r2SCAN ΔSCF on r2SCAN+rVV10 geometries run on clean Ru(0001) surface, C atom (in C6H14NSi; bonded to H, N and 2 C; one of 2 alike) of reacted SiH3(NiPr2) (split into C6H14NSi (on Ru) and 3 × H (on Ru)), adsorbed at a surface density of 0.99 × 10¹⁴ per cm² (remark: not checked against measurements; other products may be lower) finished: initial-state part of the C 1s shift (relative to C bonded to H, N and 2 C in gaseous SiH3(NiPr2), after adding the adsorbate-free surface's work function) = 1.05 eV